Simulation summary

crystal	symmetry	case	theory	remark	result
4H-SiC	P63mc	vacancy of Si next to interstitial H, 4H polytype, charge 0, spin 3/2, on the hexagonal site of Si, about C3v symmetry, nucleus: C with 1 H at 1.11 Å and 3 Si at 1.87 Å, 3.34 Å from the atom with the most spin	r2SCAN on HSE06 geometries	a state with opposed spins is lower; not HSE06's ground state; in a test radical the isotropic part was over 25% off the all-electron value	isotropic ¹³C hyperfine coupling constant 7.51 MHz; dipolar part of the ¹³C hyperfine interaction, (A∥ − A_iso)/2 1.81 MHz
the gas-phase abstraction MoCl5 + CH3 → MoCl4 + CH3Cl	-	-	PBE0-D3(BJ)//ωB97X-D3(BJ)	the same calculation in ωB97M-V missed its lab check on transition metals' reaction enthalpies	heat of reaction ΔH at 298 K -171.8 kJ mol⁻¹
C2H5 adsorbed on the Mo(111) surface	-	-	rev-vdW-DF2	-	adsorbate net charge from Bader charge analysis -0.52 e; Δφ on adsorption at 1.2 nm² per adsorbate -0.29 eV; top harmonic vibrational frequency of the adsorbed species 2921 cm-1
a-In–Ga–Zn–O with cation ratio In:Ga:Zn = 5:1:3	-	In atom (bonded to 6 O at 2.14 to 2.45 Å), undefected host, quenched structure no. 4	r2SCAN with semicore states	such values missed their lab check, which had only other elements; a learned potential made the glass	quadrupole coupling constant C_Q of ¹¹⁵In -91 MHz
isolated neutral Cl–Sc atom pair	-	energies in the center-of-mass system, classical scattering by the repulsive branch of the lowest state identified	scalar-relativistic r2SCAN	not checked against measurements	transport cross section at 100 eV 3.38 Å²; transport cross section at 300 eV 1.97 Å²; transport cross section at 1000 eV 0.909 Å²; transport cross section at 3000 eV 0.399 Å²
adsorbate-free Si(001)-(2×1) with one Ga atom immediately below the reaction site	-	reaction Si2H6(g) → Si2H5* + H* (dissociative adsorption) at the two atoms of one dimer (bare Si and bare Si), 2.36 nm² slab cell	r2SCAN+rVV10	not checked against measurements	reactant adsorption energy (negative if bound) -0.59 eV; reaction energy relative to the separated reactants -2.53 eV
a-InGaZnO4 (cooling rate 270 K/ps)	-	O atom (bonded to 2 In and 1 Ga at 1.82 to 2.18 Å), undefected host, quenched structure no. 1	r2SCAN	such values missed their lab check; a learned potential made the glass	C_Q(¹⁷O) 5.88 MHz; electric-field-gradient (EFG) asymmetry η 0.28
zinc blende ZnSe	F-43m	substitutional Si on the Se site (SiSe)	r2SCAN with HSE06 band edges + a polaron self-interaction correction	may be too deep; the host's gap may be too narrow	(-/2-) defect level above the top of the valence band 1.94 eV; (-/2-) defect level below the bottom of the conduction band 0.48 eV